[HSE06] an O vacancy with added N near the interface of amorphous SiO2 on amorphous InGaZnO4, 1.2 Å into the amorphous InGaZnO4 from interface 2 (remark: one site in one model): net spin moment, q = +5 = 0.00 Bohr magnetons, nearest-neighbor distance of the N atom, to O, charge state +5 = 1.190 Å, intrinsic atomic orbital (IAO) partial charge of N in charge state +5 = 0.35 e